Simulation summary

CuAl$_2$ (space group I4/mcm), Rh-on-Cu substitution, chemical-potential range limited by precipitation of the pure elements or by vacancies forming spontaneously, without other compounds as competing phases; optB86b-vdW on r²SCAN geometries (remark: not checked against measurements); solution energy (Cu-rich, Rh from bulk Rh): -1.54 eV; solution energy (Al-rich, Rh from bulk Rh): -2.02 eV